DFT results

When LiCu2Rh3S6 (R-3) is calculated with PBEsol, the formation energy per atom is -0.52 eV per atom.